Simulation summary

crystal	space group	case	functional	remark	result
CaAgRhH₆	F4̄3m	substitutional Mn on the Rh site (MnRh), 1 in 4	WC	-	net μ_spin per cell 2 μ_B; highest spin magnetic moment among all atomic sites 1.932 μ_B
In4PAsBi2	Amm2	-	optPBE-vdW	-	enthalpy of formation -0.04 eV per atom
MoSiC₂	P4̄m2	substitutional Cr on the Mo site (CrMo), 25% Cr	PBEsol	-	density of states N(E) averaged over approximately E_F ± 0.4 eV 0.558 states/eV per atom; near-E_F spin polarization -0.51 %; net μ_spin per cell 2.751 μ_B; highest spin magnetic moment among all atomic sites 2.168 μ_B
ThPt4Ge12	Im-3	-	r2SCAN	-	density of states N(E) averaged over approximately E_F ± 0.4 eV 0.434 states/eV per atom
Ti6CN2	P42/mnm	(001) surface, 9.1 Å film	PBEsol	-	density of states N(E) averaged over approximately E_F ± 0.2 eV 0.883 states/eV per atom
CaLaPTe	R3m	-	HSE06	-	electron band mass 0.36 mₑ
CoPd₂Ni₄(112̄0) surface	R3m	6.4 Å film	optPBE-vdW	doubtful: it includes the strain energy of another functional's geometry	surface energy σ 1.86 J m⁻²
WReS₄	Cm	-	MS-PBEl	doubtful: it includes the strain energy of another functional's geometry	enthalpy of formation -0.40 eV per atom
BiSb₅Se₃Te₆	P3m1	neutral Se-on-Te antisite defect (SeTe) (site 5 of 6), 45-atom cell, from the pure elements	HSE06+D3(BJ)	doubtful: it includes the strain energy of another functional's geometry	formation energy E_f 0.00 eV
SnGe(0 0 1) surface	Pmma	6.2 Å film, hydrogen-capped	r2SCAN	-	electron affinity 4.18 eV
Ba6Pt2PdAu	R3	neutral Ba vacancy (site 2 of 2), 30-atom cell	r2SCAN	-	average nearest-neighbor outward relaxation at the defect site -0.612 angstrom; maximum host-atom displacement 2.399 angstrom
Fe₃Ge	Pm3̄m	substitutional Be on the Ge site (BeGe), 1 in 8	N12	-	density of states N(E) averaged over approximately E_F ± 0.4 eV 0.857 states/eV per atom; near-E_F spin polarization -48.10 %; net μ_spin per cell 51.13 μ_B; highest spin magnetic moment among all atomic sites 2.173 μ_B
SrAgO₂	C2/m	-	MACE-MPA-0 (machine-learned potential)	-	enthalpy of formation -1.61 eV per atom
K₂UF₆(101̄0) surface	P6̄2m	11.3 Å film	HSE06	-	highest spin magnetic moment among all atomic sites 1.679 μ_B
Zr₂CoGa₃	-	(101̄0)-oriented film, about 9 Å thick (on the ordered crystal's own axes)	HSE06	-	density of states N(E) averaged over approximately E_F ± 0.2 eV 0.597 states/eV per atom
ZrVS₄(0 1 0) surface	Pc	12.0 Å film	BLYP	-	density of states N(E) averaged over approximately E_F ± 0.2 eV 0.307 states/eV per atom; near-E_F spin polarization 99.43 %; highest spin magnetic moment among all atomic sites 1.504 μ_B
SnGeS₂Se₂	Cm	free-standing 2D crystal, 1 layer	HSE06+D3	-	calculated lowest direct band-gap energy E_dir 1.271 eV; hole eff. mass (directional harmonic avg.) 0.527 mₑ
In₂S₃	Pbam	substitutional Br on the S site (BrS) (site 2 of 3), 1 in 24	r2SCAN+D3(BJ)	-	unit-cell edge length a 9.576 angstrom; cell length b 13.22 angstrom; lattice constant c 3.817 angstrom; average distance from the dopant site to its 3 nearest neighbors 2.836 angstrom; volume change per atom 0.902 %
Ca₂Ta₂O₇	Fd3̄m	substitutional Se on the O site (SeO) (next to 2 Ta), 1 in 28	HSE06	-	calculated maximum gap around the Fermi energy 3.031 eV; calculated electronic gap between occupied and empty levels 3.031 eV
Ti₄Si₂CN	P3̄m1	neutral Ti-site vacancy (VTi) (next to 3 N), 32-atom cell	r2SCAN	-	average nearest-neighbor outward relaxation at the defect site 0.066 angstrom; maximum host-atom displacement 0.135 angstrom
BaCuZn2	R-3m	-	PBEsol	-	bulk modulus B_0 48 GPa
Y₂Pd₄GaSn₃	P4̄m2	-	PBEsol	-	density of states N(E) averaged over approximately E_F ± 0.4 eV 0.512 states/eV per atom
YPt₂Al(112̄0) surface	R3̄m	6.5 Å film	r2SCAN+D3(BJ)+SOC	-	surface energy σ 1.83 J m⁻²
YGaF₆(0 0 1) surface	Fm3̄m	16.2 Å film	r2SCAN	-	ionization potential (IP) 9.12 eV